First-principles data

Task: estimate the DFT (r2SCAN) result for an O atom (bonded to 1 In and 3 Zn; to 2 In and 2 Zn without the defect; 2.92 Å from the defect) at an O vacancy holding one H (charge -1; as H on metal; the missing O was bonded to 1 In, 1 Ga and 1 Zn; nearest metals Zn at 1.5 Å, Ga at 2.0 Å, In at 2.8 Å, In at 3.2 Å and Ga at 3.3 Å) in a-InGaZnO4 cooled at a rate of 270 × 10¹² K/s (remark: not checked against measurements; a learned potential made the glass; it may ionize in a larger cell; metals trap two of the electrons, and in HSE06 such forms are almost never as stable as charge +1; without the cell's charged background, about 0.2 eV higher per unit of positive charge; with the core hole its sign may differ).
Answer: O 1s binding energy shift in the initial-state approximation, relative to the O mean in the pristine film -0.23 eV and initial-state oxygen 1s core-electron binding energy minus that of the same atom without the defect -0.42 eV